Computed values

compound	space group	case	theory	remark	result
intermetallic SrPd2ZnAl	I-4m2	-	DFT (PBEsol)	-	elastic tensor component C33 114.6 GPa; elastic tensor component C44 30.31 GPa; isotropic Poisson ratio (VRH) 0.375; isotropic aggregate V_P 4.069 km/s; transverse sound velocity v_t of the polycrystalline aggregate 1.822 km/s; θ_D^el 227.3 K
lanthanum gold silicide (La2Au6Si)	P-3m1	-	optB88-vdW	-	average DOS within approximately ±0.2 eV of the Fermi level 0.508 states/eV per atom
intermetallic Co4PtNi3	C2/m	-2.25% biaxial strain in the (100) plane, other dimensions held	DFT (PBEsol)	doubtful	E_strain 24.26 meV atom⁻¹
Co3BSbO7	Cm	-	DFT (r2SCAN)	-	magnetization M 0.00 Bohr magnetons per atom